| Crystal | System | Method | Remark | Result |
|---|---|---|---|---|
| amorphous Ga-Zn-O with Ga:Zn = 5:1 | O atom (bonded to 2 Ga and 1 Zn; 3.10 Å from the defect) at interstitial H (charge -1; as H on metal; nearest metals Ga at 1.6 Å, Zn at 2.2 Å, Zn at 2.8 Å, Ga at 2.9 Å and Ga at 3.0 Å) | LAK on r²SCAN geometries | such values missed their lab check; a learned potential made the glass; usually not the lowest form at this charge | ¹⁷O NMR quadrupolar coupling parameter C_Q 5.46 MHz |
| amorphous Ga-Zn-O with Ga:Zn = 2:1 | O atom (bonded to 3 Ga; 3.99 Å from the defect) at interstitial H (charge -1; as a hydroxyl; nearest metals Ga at 2.2 Å, Ga at 2.2 Å, Zn at 2.4 Å, Ga at 2.9 Å and Ga at 3.1 Å) | DFT (r2SCAN) | such values missed their lab check; a learned potential made the glass; metals trap two of the electrons | ¹⁷O NMR quadrupolar coupling parameter C_Q 6.12 MHz; electric-field-gradient (EFG) asymmetry η 0.45 |
| amorphous In-Ga-Zn oxide (In:Ga:Zn = 2:1:3) | O atom (bonded to 2 In and 2 Zn; 3.60 Å from the defect) at interstitial H (charge -1; as H on metal; nearest metals Zn at 1.5 Å, Zn at 1.8 Å, Zn at 1.9 Å, Zn at 2.9 Å and Zn at 3.4 Å) | DFT (r2SCAN) | such values missed their lab check; a learned potential made the glass; usually not the lowest form at this charge; includes a lasting rearrangement of the glass | ¹⁷O NMR quadrupolar coupling parameter C_Q -1.90 MHz; electric-field-gradient (EFG) asymmetry η 0.70 |
| amorphous indium gallium zinc oxide with an atomic ratio of In:Ga:Zn = 3:1:1 | O atom (bonded to 4 In; 3.27 Å from the defect) at interstitial H (charge -1; as H on metal; nearest metals In at 1.8 Å, In at 2.2 Å, In at 2.8 Å, Ga at 3.6 Å and In at 3.6 Å) | HSE06 on r²SCAN geometries | such values missed their lab check; a learned potential made the glass; the structure isn't a minimum in HSE06; usually not the lowest form at this charge; includes a lasting rearrangement of the glass | ¹⁷O NMR quadrupolar coupling parameter C_Q -2.22 MHz |
| amorphous indium gallium zinc oxide with an atomic ratio of In:Ga:Zn = 1:4:1 | O atom (bonded to 1 In and 2 Ga; 2.76 Å from the defect) at an O vacancy (charge 0; the missing O was bonded to 3 Ga; nearest metals Ga at 1.4 Å, Ga at 1.7 Å, Ga at 2.4 Å, Ga at 3.5 Å and In at 3.6 Å) | HSE06 on r²SCAN geometries | such values missed their lab check; a learned potential made the glass | ¹⁷O NMR quadrupolar coupling parameter C_Q 3.73 MHz |
| amorphous indium gallium zinc oxide with an atomic ratio of In:Ga:Zn = 3:2:1 | O atom (bonded to 2 In, 1 Ga and 1 Zn at 1.98 to 2.16 Å), non-defective cell, melt-quench realization 6 | HSE06 on r²SCAN geometries | such values missed their lab check; a learned potential made the glass; the sign means little, as η is near 1 | ¹⁷O NMR quadrupolar coupling parameter C_Q -1.83 MHz |
| amorphous indium gallium zinc oxide with an atomic ratio of In:Ga:Zn = 1:3:6 | O atom (bonded to 1 In and 3 Zn; 2.65 Å from the defect) at an O vacancy holding two H (charge +2; as one H on metal and a hydroxyl; the missing O was bonded to 3 In and 1 Zn; nearest metals In at 2.2 Å, In at 2.4 Å, Zn at 2.5 Å, In at 3.1 Å and In at 3.2 Å) | LAK on r²SCAN geometries | such values missed their lab check; a learned potential made the glass | ¹⁷O NMR quadrupolar coupling parameter C_Q -2.31 MHz |
| amorphous indium gallium zinc oxide with an atomic ratio of In:Ga:Zn = 2:3:1 | O atom (bonded to 3 In; 3.09 Å from the defect) at an O vacancy (charge +2; the missing O was bonded to 1 In and 2 Ga; nearest metals In at 1.9 Å, Ga at 2.5 Å, Ga at 2.6 Å, Ga at 3.0 Å and Ga at 3.3 Å) | LAK on r²SCAN geometries | such values missed their lab check; a learned potential made the glass | ¹⁷O NMR quadrupolar coupling parameter C_Q -4.44 MHz |
| amorphous indium gallium zinc oxide with an atomic ratio of In:Ga:Zn = 1:2:1 | O atom (bonded to 1 In, 1 Ga and 1 Zn; 2.81 Å from the defect) at an O vacancy (charge 0; the missing O was bonded to 2 Ga and 1 Zn; nearest metals Ga at 1.6 Å, Ga at 1.9 Å, Zn at 2.6 Å, Ga at 3.0 Å and Ga at 3.1 Å) | DFT (r2SCAN) | such values missed their lab check; a learned potential made the glass | ¹⁷O NMR quadrupolar coupling parameter C_Q 4.95 MHz; electric-field-gradient (EFG) asymmetry η 0.17 |
| amorphous In-Zn oxide (In:Zn = 5:1) | O atom (bonded to 3 In; 3.51 Å from the defect) at interstitial H (charge +1; as a hydroxyl; nearest metals Zn at 2.3 Å, Zn at 2.3 Å, In at 2.5 Å, In at 2.6 Å and In at 2.7 Å) | LAK on r²SCAN geometries | such values missed their lab check; a learned potential made the glass; the sign means little, as η is near 1 | ¹⁷O NMR quadrupolar coupling parameter C_Q 4.02 MHz |
| amorphous In-Ga-O with In:Ga = 2:1 | O atom (bonded to 3 In and 1 Ga; 3.56 Å from the defect) at two interstitial H from a split H2 (charge 0; as one H on metal and a hydroxyl; the metals nearest to either H are In at 1.8 Å, Ga at 2.6 Å, In at 2.7 Å, In at 2.7 Å and In at 2.8 Å) | HSE06 on r²SCAN geometries | such values missed their lab check; a learned potential made the glass; the sign means little, as η is near 1 | ¹⁷O NMR quadrupolar coupling parameter C_Q -1.55 MHz |
| amorphous Ga-Zn-O with Ga:Zn = 1:1 | O atom (neighbours Zn at 1.89 Å (which has 3 O), Zn at 1.91 Å (3 O), Zn at 1.95 Å (4 O), Zn at 2.13 Å (4 O); 2.73 Å from the defect) at an O vacancy (charge +2; the missing O was bonded to 1 Ga and 2 Zn; nearest metals Ga at 2.3 Å, Zn at 2.4 Å, Zn at 2.9 Å, Ga at 2.9 Å and Ga at 3.1 Å) | LAK on r²SCAN geometries | such values missed their lab check; a learned potential made the glass; the sign means little, as η is near 1 | ¹⁷O NMR quadrupolar coupling parameter C_Q 2.23 MHz; electric-field-gradient (EFG) asymmetry η 0.93 |
| amorphous In-Zn-O with In:Zn = 1:1 | O atom (bonded to 2 In and 2 Zn; 2.71 Å from the defect) at interstitial H (charge -1; as H on metal; nearest metals Zn at 1.6 Å, Zn at 1.6 Å, In at 2.9 Å, In at 2.9 Å and In at 3.2 Å) | LAK on r²SCAN geometries | such values missed their lab check; a learned potential made the glass; usually not the lowest form at this charge; includes a lasting rearrangement of the glass | ¹⁷O NMR quadrupolar coupling parameter C_Q 1.14 MHz |
| amorphous indium gallium zinc oxide with an atomic ratio of In:Ga:Zn = 5:1:6 | O atom (bonded to 3 In and 1 Zn; 3.25 Å from the defect) at an O vacancy (charge 0; the missing O was bonded to 4 Zn; nearest metals Zn at 1.6 Å, Zn at 1.6 Å, Zn at 1.7 Å, Zn at 2.1 Å and Ga at 3.5 Å) | DFT (r2SCAN) | such values missed their lab check; a learned potential made the glass | ¹⁷O NMR quadrupolar coupling parameter C_Q 1.63 MHz; electric-field-gradient (EFG) asymmetry η 0.89 |
| amorphous In-Zn-O with In:Zn = 1:3 | O atom (bonded to 2 In and 2 Zn; 2.65 Å from the defect) at an O vacancy holding one H (charge +1; as H on metal; the missing O was bonded to 1 In and 3 Zn; nearest metals Zn at 1.7 Å, Zn at 2.2 Å, In at 2.2 Å, Zn at 2.5 Å and Zn at 3.2 Å) | HSE06 on r²SCAN geometries | such values missed their lab check; a learned potential made the glass | ¹⁷O NMR quadrupolar coupling parameter C_Q 1.58 MHz |
| amorphous InGaZnO4 (cooled at 270 K/ps) | O atom (bonded to 1 In and 3 Zn; 2.68 Å from the defect) at an O vacancy with one H 2.7 Å away (charge -1; as H on metal; the missing O was bonded to 1 In, 1 Ga and 1 Zn; the metals nearest to the vacant site are In at 1.3 Å, Ga at 1.6 Å, Zn at 2.7 Å, In at 3.1 Å and Ga at 3.4 Å) | LAK on r²SCAN geometries | such values missed their lab check; a learned potential made the glass; metals trap two of the electrons, and in HSE06 such forms are almost never as stable as charge +1 | ¹⁷O NMR quadrupolar coupling parameter C_Q -1.52 MHz |
| amorphous In-Zn oxide (In:Zn = 1:5) | O atom (bonded to 4 Zn at 1.94 to 2.00 Å) (the 3rd highest in coupling of 3 such), defect-free, quenched sample 3 | DFT (r2SCAN) | such values missed their lab check; a learned potential made the glass | ¹⁷O NMR quadrupolar coupling parameter C_Q 1.47 MHz; electric-field-gradient (EFG) asymmetry η 0.58 |
| amorphous In-Ga oxide (In:Ga = 1:2) | O atom (bonded to 2 In and 1 Ga; 3.86 Å from the defect) at interstitial H (charge +1; as a hydroxyl; nearest metals Ga at 2.4 Å, Ga at 2.5 Å, In at 2.6 Å, Ga at 2.9 Å and In at 3.3 Å) | LAK on r²SCAN geometries | such values missed their lab check; a learned potential made the glass; includes a lasting rearrangement of the glass | ¹⁷O NMR quadrupolar coupling parameter C_Q -4.49 MHz |
| amorphous In-Ga-O with In:Ga = 1:1 | O atom (bonded to 2 In and 1 Ga at 1.84 to 2.13 Å), non-defective cell, melt-quench realization 8 | HSE06 on r²SCAN geometries | such values missed their lab check; a learned potential made the glass | ¹⁷O NMR quadrupolar coupling parameter C_Q 5.78 MHz |
| amorphous In2O3 | O atom (bonded to 3 In; 3.80 Å from the defect) at an O vacancy (charge +2; the missing O was bonded to 3 In; nearest metals In at 2.3 Å, In at 2.4 Å, In at 3.3 Å, In at 3.4 Å and In at 4.0 Å) | DFT (r2SCAN) | such values missed their lab check; a learned potential made the glass; includes a lasting rearrangement of the glass | ¹⁷O NMR quadrupolar coupling parameter C_Q 3.75 MHz; electric-field-gradient (EFG) asymmetry η 0.81 |
| amorphous Ga-Zn oxide (Ga:Zn = 1:2) | O atom (bonded to 1 Ga and 2 Zn; 2.57 Å from the defect) at an O vacancy (charge +2; the missing O was bonded to 2 Ga and 2 Zn; nearest metals Zn at 2.1 Å, Ga at 2.5 Å, Ga at 2.6 Å, Ga at 2.6 Å and Zn at 2.7 Å) | LAK on r²SCAN geometries | such values missed their lab check; a learned potential made the glass | ¹⁷O NMR quadrupolar coupling parameter C_Q 4.72 MHz |
| amorphous indium gallium zinc oxide with an atomic ratio of In:Ga:Zn = 10:1:1 | O atom (neighbours Ga at 1.85 Å (which has 4 O), Zn at 1.96 Å (4 O), In at 2.17 Å (6 O), In at 2.43 Å (4 O); 3.01 Å from the defect) at an O vacancy with one H 2.5 Å away (charge -1; as H on metal; the missing O was bonded to 3 In and 1 Ga; the metals nearest to the vacant site are Ga at 1.6 Å, In at 2.1 Å, In at 2.2 Å, In at 2.4 Å and In at 3.6 Å) | LAK on r²SCAN geometries | such values missed their lab check; a learned potential made the glass; the structure isn't a minimum in HSE06; metals trap two of the electrons, and in HSE06 such forms are almost never as stable as charge +1 | ¹⁷O NMR quadrupolar coupling parameter C_Q 1.90 MHz; electric-field-gradient (EFG) asymmetry η 0.32 |
| amorphous Ga-Zn-O with Ga:Zn = 1:5 | O atom (neighbours Zn at 1.95 Å (which has 3 O), Zn at 1.97 Å (4 O), Zn at 2.05 Å (4 O), Zn at 2.10 Å (4 O); 2.95 Å from the defect) at an O vacancy holding one H (charge +1; as H on metal; the missing O was bonded to 2 Ga and 1 Zn; nearest metals Ga at 1.9 Å, Ga at 2.0 Å, Zn at 2.6 Å, Zn at 3.0 Å and Zn at 3.4 Å) | DFT (r2SCAN) | such values missed their lab check; a learned potential made the glass | ¹⁷O NMR quadrupolar coupling parameter C_Q -2.96 MHz; electric-field-gradient (EFG) asymmetry η 0.76 |
| amorphous indium gallium zinc oxide with an atomic ratio of In:Ga:Zn = 1:1:4 | O atom (bonded to 1 In, 1 Ga and 2 Zn at 1.90 to 2.17 Å), non-defective cell, melt-quench realization 6 | DFT (r2SCAN) | such values missed their lab check; a learned potential made the glass | ¹⁷O NMR quadrupolar coupling parameter C_Q 3.64 MHz; electric-field-gradient (EFG) asymmetry η 0.30 |
| amorphous In-Ga oxide (In:Ga = 1:5) | O atom (bonded to 2 Ga; 1.42 Å from the defect) at interstitial H (charge +1; as a hydroxyl; nearest metals Ga at 2.3 Å, Ga at 2.5 Å, In at 2.5 Å, Ga at 2.6 Å and Ga at 3.0 Å) | DFT (r2SCAN) | such values missed their lab check; a learned potential made the glass | ¹⁷O NMR quadrupolar coupling parameter C_Q -4.93 MHz; electric-field-gradient (EFG) asymmetry η 0.51 |
| amorphous In-Zn-O with In:Zn = 2:1 | O atom (bonded to 3 In; 3.34 Å from the defect) at an O vacancy with one H 3.3 Å away (charge -1; as H on metal; the missing O was bonded to 3 In and 1 Zn; the metals nearest to the vacant site are In at 1.8 Å, In at 1.9 Å, In at 2.0 Å, In at 3.4 Å and In at 3.5 Å) | DFT (r2SCAN) | such values missed their lab check; a learned potential made the glass; metals trap two of the electrons, and in HSE06 such forms are almost never as stable as charge +1 | ¹⁷O NMR quadrupolar coupling parameter C_Q 3.42 MHz; electric-field-gradient (EFG) asymmetry η 0.40 |